{"compound": "pristine bixbyite-type In2O3(111)", "system": "surface In atom (bonded to 5 O, and to O of the adsorbate; 0.9 Å below the adsorbate-free surface's top heavy atom) beside intact adsorbed EtOH, areal coverage of 0.56 per square nanometer", "method": "PBEsol ΔSCF on r2SCAN+rVV10 geometries", "In 3d5/2 relative binding energy (substrate line set to zero) [eV]": -0.05}